First-principles data

With r²SCAN, we obtain for Ni7Al12 in P-1 a states at the Fermi level per eV per atom of its element (Ni 3d) of 0.26 and a states at the Fermi level per eV per atom of its element (Al 3p) of 0.17.
With r²SCAN, we obtain for MgIr$_6$Al$_5$ in Immm a states at the Fermi level per eV per atom of its element (Ir 5d) of 0.12 and a states at the Fermi level per eV per atom of its element (Al 3p) of 0.060.
With r²SCAN, we obtain for Nb$_2$B in I4/mcm a states at the Fermi level per eV per atom of its element (Nb 4d) of 0.71 and a states at the Fermi level per eV per atom of its element (B 2p) of 0.092.
With r²SCAN, we obtain for Ba2SrAl2Sn2 in Immm a states at the Fermi level per eV per atom of its element (Ba 5d) of 0.45, a states at the Fermi level per eV per atom of its element (Sr 4d) of 0.43, a states at the Fermi level per eV per atom of its element (Al 3p) of 0.22, a states at the Fermi level per eV per atom of its element (Sn 5s) of 0.005 and a states at the Fermi level per eV per atom of its element (Sn 5p) of 0.12.
Calculations on LaPd$_2$PtSi in P4mm with r²SCAN yield a states at the Fermi level per eV per atom of its element (La 5d) of 0.60, a states at the Fermi level per eV per atom of its element (La 4f) of 0.088, a states at the Fermi level per eV per atom of its element (Pd 4d) of 0.31, a states at the Fermi level per eV per atom of its element (Pt 5d) of 0.23 and a states at the Fermi level per eV per atom of its element (Si 3p) of 0.53.
Calculations on Cr$_2$Mn$_4$Zn$_3$C$_3$ in C2/c with r²SCAN yield a states at the Fermi level per eV per atom of its element (Cr 3d) of 0.55, a states at the Fermi level per eV per atom of its element (Mn 3d) of 0.31, a states at the Fermi level per eV per atom of its element (Zn 3d) of 0.005 and a states at the Fermi level per eV per atom of its element (C 2p) of 0.059.
With r2SCAN+U+rVV10, we obtain for NaW$_2$O$_2$Br$_6$ in Imm2 a states at the Fermi level per eV per atom of its element (W 5d) of 0.33, a states at the Fermi level per eV per atom of its element (O 2p) of 0.083 and a states at the Fermi level per eV per atom of its element (Br 4p) of 0.038.
Calculations on rutile-type CrO$_2$ with r2SCAN+U yield a states at the Fermi level per eV per atom of its element (Cr 3d) of 0.18 and a states at the Fermi level per eV per atom of its element (O 2p) of 0.11.